Calculated properties

tetragonal Ge3 Pb1 (No. 122) / HSE06 / energy of formation 0.16 eV/atom
trigonal Li1 Lu1 Se1 Te1 (No. 156) / PBEsol / energy of formation -1.41 eV/atom
tetragonal Ag1 Mg4 Zr1 (No. 123) / SCAN+rVV10 / energy of formation -0.11 eV/atom
rhombohedral ordered Mg0.5Cd0.5O (No. 166) / PBEsol / energy of formation -1.90 eV/atom
tetragonal Ge2 V1 (No. 139) / optB88-vdW / energy of formation 0.04 eV/atom
LiAl3 (Cmmm) / HSE06 / energy of formation -0.06 eV/atom
triclinic F6 Fe1 Ti1 (No. 2) / HSE06 (remark: not the ground state; doubtful: it includes the strain energy of another functional's geometry) / energy of formation -3.23 eV/atom
TiVSn2O8 (Immm) / PBEsol / energy of formation -2.21 eV/atom
tetragonal Pt2 Rh1 Sc1 (No. 123) / r2SCAN / energy of formation -0.99 eV/atom
tetragonal Al2 S1 Sn1 (No. 122) / PET-MAD-S 1.6 (machine-learned potential) / energy of formation -0.33 eV/atom
tetragonal Al1 Au1 Cu1 Zn1 (No. 99) / r2SCAN / energy of formation -0.21 eV/atom
hexagonal Au3 Ba1 Ga2 (No. 191) / AM05 / energy of formation -0.48 eV/atom